Calculated properties

r2SCAN+rVV10 predicts that a surface W atom (bonded to 10 W, and to Si of the adsorbate; level with the adsorbate-free surface's top heavy atom) beside the adsorbed product of the step SiH3* → SiH2* + H* (earlier: SiH4 dissociates at its bond to H) on W(110) (clean surface) (θ = 0.88 nm⁻²) (remark: the product may have lower forms) has a shortest W-W bond distance of 2.69 Å, a largest bond length d(W–W) of 3.20 Å and a W–Si(ads) bond length of 3.05 Å.